Calculated properties

## gas-phase dissociative electron attachment e⁻ + GePhCl3 → GePhCl2 + Cl⁻
B2GP-PLYP-D3(BJ)//ωB97X-D3(BJ) results
remark: not checked against measurements
thermochemical onset at 0 K: 0.45 eV

## one Al atom on a substrate-free InSe single layer with an isolated Se vacancy in the uppermost Se plane
r2SCAN+rVV10 results
remark: not checked against measurements; a lower state that displaces an atom of the sheet isn't counted
barrier to cross the sheet from its most stable binding site: 1.61 eV